Simulation summary

HSE06//r2SCAN+rVV10 gives the removal of one surface atom as CS2(g) on S-covered 4H-SiC(11-20) (bare starting surface, 14.9 S nm⁻²) (1.07 nm² cell) (remark: not checked against measurements; a rebuilt layer, which a real surface needn't reach; an upper bound) a ΔE_removal at the most favorable site found, with any ligands drawn from the surface of 3.14 eV.
r2SCAN with half a core hole gives an O atom (of a hydroxyl; neighbours Zn at 2.03 Å (which has 4 O), In at 2.16 Å (5 O), In at 2.41 Å (6 O); H at 1.019 Å; 1.02 Å from the defect) at interstitial H (charge +1; as a hydroxyl; nearest metals Zn at 2.4 Å, Zn at 2.4 Å, In at 2.7 Å, In at 2.8 Å and In at 2.8 Å) in amorphous In-Ga-Zn oxide (In:Ga:Zn = 2:1:3) (remark: such values missed their lab check; a learned potential made the glass) an O K-edge absorption onset shift relative to the same atom without the defect of 1.63 eV and an O K-edge XAS centroid shift vs. the same atom in the defect-free structure of 1.77 eV.
r2SCAN+rVV10 predicts that a surface O atom (bonded to Zn, and to Si of the adsorbate; accepting an H bond from O; 0.1 Å below the adsorbate-free surface's top heavy atom) beside the adsorbed product of the step O-H* + SiH(NMe2)3 → O-SiH(NMe2)2* + HNMe2 on hydroxylated wurtzite ZnO(10-10), with 3.0 terminal OH, 3.0 bridging OH and 3.0 H2O per nm² (coverage 0.75 per nm²) (remark: the product may have lower forms) has a bond distance R(O–Zn) of 1.91 angstrom, an O(surface)-Si(adsorbate) bond distance of 1.61 angstrom and a d(H···A) of the H-bond accepted from O of 1.62 angstrom.
HSE06 ΔSCF on r2SCAN geometries gives the yttrium-hydrogen pair (Y_Hf–H_i) in HZO (HfZrO4) [Pc] (polar orthorhombic phase, Hf and Zr in alternate (001) planes, charge -2, atom: Hf with 7 O at 2.08 to 2.37 Å and 1 H at 2.09 Å, 2.1 Å from the defect) (remark: such values missed their lab check, which had only other elements; the frozen core may make Hf's shifts 10 to 20% too large) an E_B(Hf 4f) − E_B(Hf 4f, perfect crystal) of -0.33 eV.
HSE06 predicts that the Si vacancy near the interface of an Al2O3 layer on 4H-SiC(0001) (4.0 Å into the 4H-SiC from interface 2, the C face, (000-1), of 4H-SiC against Al2O3, at a site bonded to 4 C) (remark: one site in one model; the defect moves or rebonds away from this site; includes a wider rearrangement of the stack; involves a charge that breaks a bond of the interface's own; this method missed its lab check) has an effective U for charge state +1 of 0.18 eV.
r2SCAN+rVV10 gives an uncharged 180° domain wall in a CuInP2S6-type monolayer of CuYP2Se6 (started between two rows of mobile ions, two walls per 4 cells) (remark: not checked against measurements; the wall may be at a saddle, and functionals differ widely) a domain wall energy (negative if stripe domains are favored) of -7.32 meV/Å, a domain wall thickness from the maximum gradient between adjacent rows of 5.8 angstrom and a maximum polar displacement within a domain as a fraction of the single-domain value of 1.04.
HSE06 ΔSCF on r2SCAN geometries gives the gallium-germanium pair (GaAl–GeAl) in aluminum nitride (AlN) (charge -1, atom: N with 2 Al at 1.85 to 1.87 Å, 1 Ga at 1.94 Å and 1 Ge at 2.01 Å, 1.9 Å from the defect) (remark: such values missed their lab check) an E_B(N 1s) − E_B(N 1s, perfect crystal) of -0.60 eV.
harmonic transition-state theory on RPBE//rev-vdW-DF2 predicts that the surface step SiCl4* → SiCl3* + Cl* on the Ni termination of δ-Ni2Si(100) (cell axes b < a < c) covered beforehand with 2.9 PF3 per nm² (1.05 nm² cell) (remark: the layer rearranges into a higher form than its reference, and a lower one may exist; any barrier to entering the layer is left out; the saddle is mainly another motion than the bond's breaking) has a log10 of the reactive sticking coefficient at 300 °C, neglecting site blocking by the layer of -16.6.
PBEsol on rescaled r2SCAN geometries predicts that a self-supporting film (orientation (0001), thickness 0.72 nm) of tantalum nitride (TaN) [P-6m2] (5 atomic layers, both faces Ta-terminated, with 6.7 H atoms/nm² adsorbed in an ordered layer on the top face, 300 K, current along [11-20]) (remark: not checked against measurements; functionals differ widely on its moments) has a conductance per unit width in the ballistic limit (Fermi energy shifted by -0.2 eV) of 6.24 G₀/nm, a conductance per unit width in the ballistic limit (Fermi energy shifted by -0.1 eV) of 5.46 G₀/nm, a conductance per unit width in the ballistic limit (Fermi energy shifted by +0.1 eV) of 4.12 G₀/nm and a conductance per unit width in the ballistic limit (Fermi energy shifted by +0.2 eV) of 3.66 G₀/nm.
harmonic transition-state theory on r2SCAN+rVV10//rev-vdW-DF2 gives the reaction HCHO* → HCO* + H* on Ir(111) precovered with 3.1 acac per nm² (1.61 nm² cell, acac: acetylacetonate) (remark: the same calculation in rev-vdW-DF2 missed its lab check on clean surfaces' barriers; the layer rearranges into a higher form than its reference, and a lower one may exist; the layer has a lower arrangement that the search missed; the search may have missed a lower arrangement of the layer; the saddle is mainly another motion than the bond's breaking) a log10 k_f(200 °C) in s⁻¹ of 12.3, a log10 k_f(300 °C) in s⁻¹ of 12.4 and a log10 k_f(400 °C) in s⁻¹ of 12.4.
transition-state theory on rev-vdW-DF2//r2SCAN+rVV10 predicts that the reaction F* + H* → HF(g) (recombinative desorption) at neighbouring atoms of two dimers in one row (Ge-F and Ge-H) on otherwise clean germanium (001)-(2×1) surface (2.56 nm² cell) (remark: r2SCAN+rVV10 missed its lab check on barriers) has a base-10 logarithm of the barrier-crossing rate constant in s⁻¹ at 300 °C of 1.4, a base-10 logarithm of the barrier-crossing rate constant in s⁻¹ at 400 °C of 3.1 and a base-10 logarithm of the barrier-crossing rate constant in s⁻¹ at 500 °C of 4.4.
HSE06-D3(BJ)//r2SCAN+rVV10 predicts that the etch step Cl(g) → Cl (on its neighbour Si), with none of the surface's bonds parted (the first reaction of Cl• near the C-Si back bond of (*Si)2(*SiCl)CCl; C in place of the reacting Si atom) on Si(100)-(2×1):Cl with one Cl on each dimer atom (1.18 nm² cell) (remark: this method missed its lab check on barriers; a structure isn't fully relaxed; another bond may react more easily; its electronic state is in doubt; semilocal DFT tends to lower or remove radicals' barriers; the etchant has already bound at the start; the saddle covers only part of the step; the saddle may be that of another motion) has an E_a,rev of 0.35 eV.
HSE06 gives a cobalt dopant on a hafnium site (CoHf) in zircon-type hafnium silicate (charge +1, spin 3, about C1 symmetry, nucleus: Co with 5 O at 1.93 to 2.13 Å, part of the defect and with the most spin) (remark: transition-metal guests' couplings missed their lab check; a lower, rearranged state exists; the ground state is unsure; the orbital term is left out, and may be large) an A_iso(⁵⁹Co) of -117 MHz and a ⁵⁹Co dipolar hyperfine term A_dip (A_∥ = A_iso + 2A_dip) of 29.5 MHz.
PBEsol + non-self-consistent spin-orbit coupling on rescaled r2SCAN geometries predicts that a self-supporting film (orientation (11-20), thickness 3.06 nm) of tungsten carbide (WC) [P-6m2] (21 atomic layers) (remark: functionals differ widely on its moments) has a density of states at the Fermi level of 0.222 states/(eV atom).
PBE0-D3(BJ)/SMD//B3LYP-D4 predicts that the aqueous cleavage of the Si-O bond of Si(OH)2-O in the ring Si(OH)2O(SiH2O) (a cluster model of strained SiO2) by HF2⁻ with NH4⁺ (3 further explicit waters, etchant at 1 mol/L, its parts already together, associative path) (remark: this method missed its lab check) has a ΔG_RC relative to isolated reactants (T = 25 °C) of 7.1 kJ mol⁻¹, a Gibbs free energy of the first transition state (Si-F bond formation and H transfer) relative to the separated reactants at 25 °C of 27.3 kJ mol⁻¹, a Gibbs free energy change for forming the intermediate adduct from the separated reactants at 25 °C of -26.4 kJ mol⁻¹, a Gibbs free energy of TS2 (Si–O bond cleavage with H transfer) relative to the separated reactants at 25 °C of -23.6 kJ mol⁻¹ and a Gibbs energy ΔG of the post-reactive complex relative to the reactants at infinite separation (25 °C) of -101.3 kJ mol⁻¹.
HSE06 on r2SCAN geometries predicts that an In atom (bonded to 5 O and 1 H; to 6 O without the defect; 2.25 Å from the defect) at an O vacancy holding two H (charge +2; as one H on metal and a hydroxyl; the missing O was bonded to 4 In; nearest metals In at 2.1 Å, In at 2.3 Å, In at 2.3 Å, In at 2.6 Å and Ga at 3.5 Å) in amorphous In-Ga-Zn oxide (In:Ga:Zn = 3:1:2) (remark: such values missed their lab check, which had only other elements; a learned potential made the glass) has a ¹¹⁵In NMR quadrupolar coupling parameter C_Q of 139 MHz.
r2SCAN+rVV10 predicts that the reaction W(CO)6 → W(CO)5* + CO* (dissociative adsorption) on Co(0001) surface, no adsorbates or surface termination groups (0.84 nm² cell) has a difference in zero-point energy between the transition state and the adsorbed state of 0.04 eV, a zero-point energy correction to the transition-state energy relative to the separated reactants of -0.02 eV, a zero-point vibrational energy (ZPVE) correction to the adsorption energy of the reactant before it reacts of -0.07 eV and a ΔE_ZPE of the product state, referenced to the separated reactants of -0.09 eV.
LDA gives an AbC BcA-stacked parallel bilayer of CdI2-structured ZnBr2 on HfSe2 (sites lettered from the bottom, anions in capitals, strained to a common lattice) (remark: not checked against measurements) a ΔE_stack vs. AbC AbC of 14.95 meV per unit cell, an interlayer separation measured between the facing planes of atoms of 3.118 angstrom, a potential step (top vacuum minus bottom vacuum) of 61.4 mV, an interlayer shear phonon frequency with the layers treated as rigid of 11.0 cm-1 and a rigid-layer compressional mode frequency of 28.1 cm-1.
rev-vdW-DF2 predicts that an ordered monolayer of the alcohol C18H38O (R-OH → RO* + ½ H2, R = octadecyl) on bare Pt(111) (4.28 molecules per nm², 2 per cell) (remark: this kind of calculation missed its lab check) has a ML thickness (top atom of uncoated substrate to top atom of film, leaving out H) of 19.1 angstrom.
PBE0-D3(BJ)//ωB97X-D3(BJ) predicts that the protolytic elimination of HI from TaI5 + HBr to form TaBrI4 in the gas phase (remark: the same calculation in ωB97M-V missed its lab check on transition metals' reaction enthalpies) has a ΔH_r(T = 298 K) of -11.0 kJ mol⁻¹.
HSE06//r2SCAN+rVV10 predicts that hydroxylated α-Al2O3(1-102), with 4.1 terminal OH and 4.1 bridging OH per nm², after adsorbing 1.6 HF per nm² (1.22 nm² cell) (remark: the starting surface has a lower form) has a highest occupied state of the slab's upper half relative to the vacuum level of -7.42 eV and a conduction band edge of the slab's upper half on the absolute (vacuum) scale of -1.11 eV.
DD-r2SCAN predicts that Os on In's site in zinc-blende InP [F-43m] (net spin 0 μB at charge +1 and 1 μB at charge 0) has a charge-state transition level (1+/0) referenced to the VBM of 1.03 eV and a charge-state transition level (1+/0) under the CBM of 0.45 eV.
PW6B95-D3(BJ)//ωB97X-D3(BJ) gives the insertion reaction WBr5 + GeH2 → W(GeH2Br)Br4 in the gas phase (remark: the same calculation in ωB97M-V missed its lab check on transition metals' reaction enthalpies; strong spin-orbit coupling is left out; the bond is only partly broken in the product) a ΔH_r(T = 298 K) of -203.9 kJ mol⁻¹.
HSE06 on r2SCAN+rVV10 geometries gives GaN in the NaCl (B1) structure containing 37.5% zinc and 12.5% tungsten on the metal sites (stress-free, one quasi-random Ga24Zn18W6N48 cell) (remark: not checked against measurements) a VBM position with the wurtzite VBM as zero, anion-aligned of -1.12 eV and a ΔCBM vs. wurtzite, anion alignment of 0.84 eV.